formula & space group & case & method & remark & result \\
\hline
gaseous Ir(EtCp)(C2H4)⁺ & - & doublet, cation of: (ethylcyclopentadienyl)(ethylene)iridium & ωB97X-D3(BJ) & - & Hirshfeld charge on the Ir atom 0.33 e; Hirshfeld charge on the ethylcyclopentadienyl ligand 0.52 e; Hirshfeld charge on the ethylene ligand 0.15 e; Hirshfeld spin population on the Ir atom 0.63; Hirshfeld spin population on the ethylcyclopentadienyl ligand 0.22; Hirshfeld spin population on the ethylene ligand 0.15 \\
the Σ51 (117)[1-10] symmetric tilt grain boundary in rock-salt TiC & - & - & PBEsol + Landauer transport & the same calculation in r2SCAN missed its lab check on pure metals' clean boundaries & specific resistance 12.6 fΩ m²; mean electron reflection probability 79.6 %; Landauer conductance per area 0.06299 ×10¹⁵ S/m² \\
ionizing collision of an electron with a free SiH2Br2 molecule producing SiHBr2 + H⁺ + 2e & - & - & PBE0-D3(BJ)//ωB97X-D3(BJ) & not checked against measurements & thermochemical threshold energy at 0 K 17.22 eV \\
OH-terminated amorphous Ta2O5 (restructured, HF uptake of 1.6 molecules nm⁻²) & - & 1.27 nm² cell & r2SCAN+rVV10 & one patch of a glass that a learned potential made & mean Bader charge (added H bonded to 1 O) 0.64 e; mean H-O bond length (added H bonded to 1 O) 0.974 Å \\
non-crystalline Al2O3 with 7.2 surface OH groups per square nanometer & - & reaction O-[C3H9Si]* + MoO2Cl2 → O-MoO2Cl* + [C3H9Si]Cl at a full inhibitor layer of chlorotrimethylsilane (bound by SiMe3Cl + H* → SiC3H9* + HCl; 2.7 per nm²), less one molecule per cell,, 1.11 nm² cell, gas at 10 Pa & transition-state theory on rev-vdW-DF2//r2SCAN+rVV10 & not checked against measurements; one patch of a glass that a learned potential made; the slab has a lower form; with estimated vibrations & log10 of the rate constant of the reaction from the adsorbed state in s⁻¹ (400 °C) 2.3 \\
amorphous oxide of In and Zn in the atomic ratio 2:1 & - & O atom (bonded to 1 In and 3 Zn; 2.73 Å from the defect) at an O vacancy holding two H (charge 0; as two H on metals; the missing O was bonded to 2 In and 2 Zn; nearest metals In at 2.1 Å, Zn at 2.2 Å, Zn at 2.3 Å, In at 2.3 Å and Zn at 3.3 Å) & LAK on r2SCAN geometries & such values missed their lab check; a learned potential made the glass & quadrupole coupling C_Q of ¹⁷O -0.80 MHz \\
Al/TiN/Al trilayer of fcc Al(111) and Ti-terminated rock-salt TiN(111), 7 atomic planes thick & - & listed from the bottom up, strained by up to 3.7%, close-packed rows parallel, the two leads twinned & DFT (PBEsol) & the same calculation in r2SCAN missed its lab check; an idealized interface & work of adhesion (between the TiN and the upper Al) 4.26 J/m² \\
gold dialuminide (AuAl2) & Fm-3m, no. 225 & fluorite-type structure, in tension along [111], other stresses relaxed & DFT (r2SCAN) & - & Young's modulus (at small strain) 142 GPa \\
BaZrO3 (perovskite) & - & (111) film at -2% biaxial strain, space group P-1, pseudocubic axes a ≤ b ≤ c & DFT (PBEsol) & not checked against measurements & lattice constant a 4.135 Å; lattice constant b 4.147 Å; lattice constant c 4.152 Å; volume per formula unit 71.15 Å³; mean bond angle at the anions that join octahedra 169.4 degrees; largest deviation of a cell angle from 90° 1.5 degrees \\
SrTiO3 (perovskite, 8 f.u. cell, 4 Ca in place of Sr) & - & one quasi-random cell, (001) film at -1% biaxial strain, space group Pm & DFT (LDA) & not checked against measurements; the perovskite cell's tilts and polarity may come from its cation order; for one orientation of the dopants & strain energy relative to the stress-free cell 14.7 meV per formula unit \\
Ga,Sc-codoped polar orthorhombic (Pca2_1) Hf0.5Zr0.5O2 with Ga on 3.12% and Sc on 3.12% of the cation sites and compensating vacancies on 1.56% of the O sites & - & stress-free, one quasi-random Hf15Zr15GaScO63 cell, uniform polarization reversal through the tetragonal structure & DFT (LDA) & the same calculation in r2SCAN+rVV10 missed its lab check; real films switch at far lower fields & intrinsic coercive field from the path's steepest slope (forward) 9.9 MV/cm; intrinsic coercive field from the path's steepest slope (backward) 6.6 MV/cm \\
amorphous In-Ga-Zn oxide (In:Ga:Zn = 1:1:2) & - & O atom (bonded to 2 In and 2 Zn; 3.53 Å from the defect) at an O vacancy holding one H (charge -1; as H on metal; the missing O was bonded to 1 In, 1 Ga and 2 Zn; nearest metals Zn at 2.0 Å, Ga at 2.0 Å, In at 2.1 Å, Zn at 2.3 Å and Zn at 3.4 Å) & HSE06 on r2SCAN geometries & such values missed their lab check; a learned potential made the glass; it may ionize in a larger cell; metals trap two of the electrons, and in HSE06 such forms are almost never as stable as charge +1 & quadrupole coupling C_Q of ¹⁷O 3.95 MHz \\